Computed values

formula & symmetry & system & theory & remark & result & experiment \\
\hline
orthorhombic C$_{2}$N$_{2}$S$_{2}$Se & Pnma, orthorhombic & +3.6% biaxial strain in the (001) plane, other dimensions held & MACE-MPA-0+D3(BJ) (machine-learned potential) & - & strain energy E$_{s}$ 5.963 meV/atom; ⟨σ$_{∥}$⟩ (tension positive) 1.131 GPa & - \\
tetragonal zinc nitride Zn$_{2}$N & P4$_{2}$/mnm, tetragonal & - & GGA-PBEsol & - & optical reflectance for 589 nm light 24.44 %; refractive index at a wavelength of 193 nm 1.779 & - \\
trigonal lead cadmium selenide PbCdSe$_{2}$ & P3m1, trigonal & - & GGA-PBEsol & - & directionally averaged hole effective mass (harmonic mean) 0.899 mₑ & - \\
HfCuCd & P-62m & - & r²SCAN & - & ΔE$_{f}$ -0.07 eV per atom & - \\
monoclinic ordered TlAlSe$_{1.5}$Te$_{0.5}$ & Pm, monoclinic & - & SevenNet-l3i5+D3(BJ) (machine-learned potential) & - & incompressibility 22 GPa & - \\
orthorhombic indium arsenide InAs & Cmcm, orthorhombic & - & OFR2 & doubtful: it includes the strain energy of another functional's geometry & ΔE$_{f}$ -0.11 eV per atom & InAs (F-43m): formation enthalpy -58.6 kJ/mol (298 K) \\
orthorhombic hafnium zirconium nitride Hf$_{2}$ZrN & Cmmm, orthorhombic & - & r²SCAN & - & density of states within about 0.2 eV of the Fermi energy 0.420 states/eV per atom; Fermi velocity averaged over the Fermi surface 4.301 10⁵ m/s & - \\
C2HCl5 & P21/c & - & r²SCAN & - & computed energy gap 5.32 eV & - \\
orthorhombic ordered HgSnS$_{0.5}$Te$_{1.5}$ & Pmmm, orthorhombic & - & HSE & - & density of states within about 0.2 eV of the Fermi energy 0.249 states/eV per atom & - \\
Mn3Co2PtIr2 & Fmm2 & - & GGA-PBEsol & not the ground state & computed energy gap 0.00 eV & - \\
Li3Ge & Fm-3m & - & GGA-PBEsol & - & density of states within about 0.2 eV of the Fermi energy 0.326 states/eV per atom; Fermi velocity averaged over the Fermi surface 7.668 10⁵ m/s; G$_{H}$ 25.46 GPa; Young's modulus (Voigt–Reuss–Hill average) 61.38 GPa; C$_{11}$ 48.16 GPa; C$_{12}$ 28.03 GPa & - \\
monoclinic zinc vanadium oxide ZnVO$_{3}$ & C2/c, monoclinic & spins alternating (001) planes & r²SCAN & doubtful: the average over energy may be far from the value at the Fermi level itself, and can even change the other way & density of states within about 0.4 eV of the Fermi energy 0.285 states/eV per atom & - \\